{"formula": "2H-MoSe2", "sg": "No. 194", "case": "Ga(Mo)", "xc": "r2SCAN+rVV10 with HSE06 band edges", "remark": "this method missed its lab check", "acceptor level (0/-1) above Ev [eV]": 0.54, "acceptor level (0/-1) below Ec [eV]": 0.86, "double acceptor level (-1/-2) above Ev [eV]": 0.97, "double acceptor level (-1/-2) below Ec [eV]": 0.42}
{"formula": "in-layer Cr interstitial defect in free-standing ML 2H-MoS2", "xc": "r2SCAN+rVV10 with spin–orbit coupling", "remark": "the same atoms are lower as another defect; such values missed their lab check", "donor level (+1/0) above Ev [eV]": 0.23, "donor level (+1/0) below Ec [eV]": 1.50, "defect level ε(+1/0) with respect to the vacuum level [eV]": -5.89, "acceptor level (0/-1) above Ev [eV]": 1.61, "acceptor level (0/-1) below Ec [eV]": 0.12, "defect level ε(0/-1) with respect to the vacuum level [eV]": -4.51}
{"formula": "cubic perovskite TiSrO3", "case": "Zr(Sr)", "xc": "HSE06 + a hydrogenic model with r2SCAN's band mass", "remark": "less sure for a partly filled d or f shell; the host's gap is unsure", "double donor level (+2/+1) above Ev [eV]": 3.33, "double donor level (+2/+1) below Ec [eV]": 0.00, "donor level (+1/0) above Ev [eV]": 3.33, "donor level (+1/0) below Ec [eV]": 0.00}
{"formula": "C", "sg": "Fd-3m", "case": "Li on C's site, in its lowest form at each charge", "xc": "DD-r2SCAN", "remark": "the spin is unsure", "acceptor level (0/-1) above Ev [eV]": 2.56, "linear pressure coefficient of ε(0/-1) − E_VBM [meV/GPa]": -1, "pressure derivative of the (0/-1) level depth below the conduction-band minimum [meV/GPa]": 6}
{"formula": "an adatom of Al on free-standing monolayer 1T-HfSe2", "xc": "r2SCAN+rVV10 with spin–orbit coupling", "remark": "a shallow level, mostly set by the cell's size; depends on the cell's size; such values missed their lab check", "donor level (+1/0) above Ev [eV]": 0.58, "donor level (+1/0) below Ec [eV]": 0.21, "defect level ε(+1/0) with respect to the vacuum level [eV]": -5.14}
{"formula": "an extra Zn atom in densified amorphous SiO2", "case": "mean over cells' lowest sites", "xc": "r2SCAN+rVV10 on r2SCAN geometries", "remark": "not checked against measurements; the glass is a bond-switching model", "transition level (+2/0) above Ev [eV]": 2.73}
{"formula": "Y atom inserted into amorphous SiO2", "case": "ensemble mean over amorphous models, lowest-energy site in each", "xc": "r2SCAN+rVV10 on r2SCAN geometries", "remark": "not checked against measurements; a learned potential made the glass", "donor level (+1/0) above Ev [eV]": 4.73}
{"formula": "an adatom of O on free-standing monolayer arsenene (buckled honeycomb)", "xc": "DFT-HSE06", "remark": "an unsure charge correction; such values missed their lab check", "transition level (0/-2) above Ev [eV]": 2.80, "transition level (0/-2) below Ec [eV]": -0.53, "defect level ε(0/-2) with respect to the vacuum level [eV]": -3.06}
{"formula": "neighbouring pair of Se vacancies in one Se sublayer of free-standing monolayer 1T-PtSe2", "xc": "rev-vdW-DF2", "remark": "such values missed their lab check", "double acceptor level (-1/-2) above Ev [eV]": 2.09, "double acceptor level (-1/-2) below Ec [eV]": -0.79, "defect level ε(-1/-2) with respect to the vacuum level [eV]": -3.77}
{"formula": "monoclinic ZrO2", "sg": "No. 14", "case": "Se(O), substitutional on Wyckoff letter e (multiplicity 4), CN(Zr) = 3, CN(O) = 1, overall mean neighbour distance 2.21 Å", "xc": "DFT-HSE06", "remark": "an unsure finite-size correction; the host's gap may be too narrow", "transition level (+6/+4) above Ev [eV]": 1.02, "transition level (+6/+4) below Ec [eV]": 4.24}
{"formula": "zircon-type HfSiO4", "case": "V(O), net spin moment: 1 μB for charge +1, 0 μB for charge 0", "xc": "HISS", "remark": "one charge is never the lowest (negative U); this method missed its lab check", "donor level (+1/0) above Ev [eV]": 3.80, "donor level (+1/0) below Ec [eV]": 4.41}
{"formula": "P on S's site in free-standing monolayer 1T-HfS2", "xc": "rev-vdW-DF2", "remark": "a carrier spreads over the cell; one charge is never the lowest in HSE06 (negative U); such values missed their lab check", "donor level (+1/0) above Ev [eV]": 0.12, "donor level (+1/0) below Ec [eV]": 1.10, "defect level ε(+1/0) with respect to the vacuum level [eV]": -6.40, "acceptor level (0/-1) above Ev [eV]": 0.29, "acceptor level (0/-1) below Ec [eV]": 0.93, "defect level ε(0/-1) with respect to the vacuum level [eV]": -6.23}
{"formula": "4H-SiC", "case": "Cd(C), Wyckoff 2b site, 4-fold coordinated by Si, mean neighbour distance 1.88 Å", "xc": "DD-RSH-CAM", "remark": "a charge may not be stable", "double acceptor level (-1/-2) above Ev [eV]": 3.17, "double acceptor level (-1/-2) below Ec [eV]": 0.17}
{"formula": "diamond cubic Si", "sg": "Fd-3m", "case": "Y on Si's site, in its lowest form at each charge", "xc": "HSEsol", "acceptor level (0/-1) above Ev [eV]": 0.45, "linear pressure coefficient of ε(0/-1) − E_VBM [meV/GPa]": -5, "pressure derivative of the (0/-1) level depth below the conduction-band minimum [meV/GPa]": -12}
{"formula": "anatase TiO2", "case": "Ta(Ti)", "xc": "r2SCAN with HSE06 band edges + a hydrogenic model with r2SCAN's band mass", "remark": "spin-orbit coupling matters here, and is left out; less sure for a partly filled d or f shell; the host's gap is unsure; this method missed its lab check", "donor level (+1/0) above Ev [eV]": 3.63, "donor level (+1/0) below Ec [eV]": 0.00}
{"formula": "wurtzite BeO", "case": "Ru(Be)", "xc": "G0W0@r2SCAN + r2SCAN relaxation energies", "remark": "less sure for a partly filled d or f shell; an unsure finite-size correction; the carriers may be the host's own; a charge may not be stable; the host's gap may be too narrow; not converged with the cell's size; not checked against measurements", "triple donor level (+3/+2) above Ev [eV]": 1.18}